{"formula": "Sc3MgCo2", "sg": "P4/mmm", "xc": "r²SCAN+SOC", "spin magnetisation [T]": 0.11}
{"formula": "haydeeite (Cu3Mg(OH)6Cl2)", "xc": "r²SCAN+SOC", "spin magnetisation [T]": 0.18}